{"formula": "BiIn6Ca3Sb2", "sg": "C2/m, monoclinic", "xc": "r²SCAN", "mean nearest-neighbour (NN) distance of bismuth for a coordination number of 12 [Å]": 3.402, "mean nearest-neighbour (NN) distance of antimony for a coordination number of 12 [Å]": 3.385}
{"formula": "BiAg6Sb", "sg": "Pmm2, orthorhombic", "xc": "r²SCAN", "mean nearest-neighbour (NN) distance of bismuth for a coordination number of 12 [Å]": 3.089}